First-principles data

crystal  case  method  average Ga–N distance for coordinated ammonia [Å]  Ga–water bond distance (avg.) [Å]  number of hydrogen bonds accepted from the solute by outer-shell water molecules  number of H-bonds accepted by the solute from the outer waters
triply charged cation [Ga(NH3)(H2O)5]³⁺ in water  octahedral coordination, spin singlet  B3LYP-D4/C-PCM with 12 explicit outer waters  2.039  2.018  12  3